First-principles data

Calculations on Os2Au3Al3 (space group P4/mmm, No. 123) with r²SCAN yield a net moment of 0.00 μB/atom.

Calculations on TiGeO4 (space group Cmmm, No. 65) (temperature: 300) with Boltzmann equation in PET-MAD (on a structure that the potential relaxed and DFT didn't) yield a mean lattice thermal conductivity at 300 K by the Boltzmann equation in a learned potential of 17.90 W/(m K), a lattice thermal conductivity in its best direction at 300 K by the Boltzmann equation in a learned potential of 25.00 W/(m K), a lattice thermal conductivity in its worst direction at 300 K by the Boltzmann equation in a learned potential of 13.2 W/(m K), a ratio of the best direction's lattice thermal conductivity to the worst's at 300 K by the Boltzmann equation in a learned potential of 1.90, a mean lattice thermal conductivity with one isotope of each element at 300 K by the Boltzmann equation in a learned potential of 18.20 W/(m K) and a mean width of the phonons, as a share of their frequency, at 300 K by the Boltzmann equation in a learned potential of 2.5 %.

With r²SCAN, we obtain for Pd3Bi5Sb (space group P31m) an energy of formation of -0.19 eV/atom.

Calculations on Ba2ZrSe4 (space group P4_2/ncm, No. 138) with r2SCAN+rVV10 (remark: without LO-TO splitting) yield a top optical phonon of 270 cm-1.